DFT results

Calculations on the etch step CH3Cl(g) → CH3 (on 1 O) + Cl (on 1 Hf) (CH3Cl breaking its C-Cl bond) on HfO2(-111) (monoclinic phase, bare surface) (1.31 nm² cell) with rev-vdW-DF2//r2SCAN+rVV10 (remark: not checked against measurements) yield an activation barrier (from the adsorbed state) of 1.24 eV, a transition-state energy (relative to the separated reactants) of 0.58 eV, a reverse barrier of 2.22 eV and an overall barrier (largest rise from any state to a later one) of 1.24 eV. With r2SCAN+rVV10, we obtain for the etch step (*Si)3SiF + CF2(g) → (*Si)2SiF-CF2-*Si (CF2 inserting into the Si-Si back bond) on Si(111), with one F on each top Si atom (1.15 nm² cell) (remark: this method missed its lab check on barriers) an activation barrier (from the adsorbed state) of 0.18 eV, a transition-state energy (relative to the separated reactants) of -0.05 eV, a reverse barrier of 1.16 eV and an overall barrier (largest rise from any state to a later one) of 0.18 eV. Calculations on the reaction N-H* + SiMe3Cl → N-SiMe3* + HCl (first ligand exchange) on β-Si3N4(0001) surface with 6.0 NH2/nm² and 6.0 NH/nm² (1.50 nm² cell) with ωB97M-V//r2SCAN+rVV10 (remark: r2SCAN+rVV10 missed its lab check on barriers) yield an activation barrier (from the adsorbed state) of 1.10 eV, a transition-state energy (relative to the separated reactants) of 0.63 eV, a reverse barrier (from an intermediate) of 0.53 eV and an overall barrier (largest rise from any state to a later one, desorption included) of 1.10 eV. With optB88-vdW//r2SCAN+rVV10, we obtain for the reaction HfCp(NMe2)3 → Hf(C5H5)(NMe2)2* + NMe2* (opening one of the surface's Si-O bonds; HfCp(NMe2)3 = (cyclopentadienyl)tris(dimethylamido)hafnium) on amorphous SiO2 surface with 4.1 F atoms per nm² (1.45 nm² cell) (remark: r2SCAN+rVV10 missed its lab check on barriers; one patch of a glass that a learned potential made; the slab has a lower form) an activation barrier (from the adsorbed state) of 0.01 eV and a transition-state energy (relative to the separated reactants) of -1.02 eV. Calculations on the reaction O-H* + O-Hf(C5H5)(NMe2)2* → (O)2Hf(C5H5)(NMe2)* + HNMe2 (later ligand exchange; following O-H* + HfCp(NMe2)3 → O-Hf(C5H5)(NMe2)2* + HNMe2; the grafted Hf is bonded to two O and one OH of the surface) on hydroxylated monoclinic ZrO2(001) surface with a bridging OH density of 7.5 nm⁻² (1.07 nm² cell) with RPBE//r2SCAN+rVV10 (remark: r2SCAN+rVV10 missed its lab check on barriers) yield an activation barrier of 0.45 eV, a reverse barrier (from the adsorbed products) of 0.57 eV and an overall barrier (largest rise from any state to a later one, desorption included) of 0.45 eV. With RPBE//r2SCAN+rVV10, we obtain for the reaction HfCl4 → HfCl3* + Cl* (dissociative adsorption) on bare GaAs(110) (1.35 nm² cell) (remark: r2SCAN+rVV10 missed its lab check on barriers) an activation barrier (from the adsorbed state) of 0.34 eV, a transition-state energy (relative to the separated reactants) of 0.54 eV, a reverse barrier (from an intermediate) of 0.04 eV and an overall barrier (largest rise from any state to a later one) of 0.63 eV. With HSE06-D3(BJ)//r2SCAN+rVV10, we obtain for the reaction SiHCl3(g) → SiCl3* + H* (dissociative adsorption) at two neighbouring top atoms (bare Si and bare Si) on otherwise H-terminated 4H-SiC(0001) (0.98 nm² cell) (remark: r2SCAN+rVV10 missed its lab check on barriers; a barrierless path may exist; a spin crossing wasn't calculated; its electronic state is in doubt) an activation barrier (from the adsorbed state) of 0.03 eV, a transition-state energy (relative to the separated reactants) of -0.46 eV, a reverse barrier of 2.68 eV and an overall barrier (largest rise from any state to a later one) of 0.03 eV. With optB88-vdW//r2SCAN+rVV10, we obtain for the reaction WCl5 → WCl4* + Cl* (with one of the surface's O pulled off it and onto the W, so that the unit has no bond to the surface) on Cu2O(100) with 5.6 bridging OH/nm² (model of native copper oxide) (1.43 nm² cell) (remark: r2SCAN+rVV10 missed its lab check on barriers; a lower path may exist; a lower, reacted state exists; an electron probably moves on adsorption; includes a rearrangement of the surface) an activation barrier (from the adsorbed state) of 0.24 eV.